Q: What does GGA-PBEsol give for marcasite-type CrSb$_{2}$(010) (d$_{slab}$ = 10.3 Å) (remark: not the ground state)?
A: The electronic density of states near the Fermi level (within about 0.2 eV) is 0.691 states/eV per atom, the spin polarisation in the vicinity of the Fermi level is 27.44 % and the maximum local spin moment is 3.400 Bohr magnetons.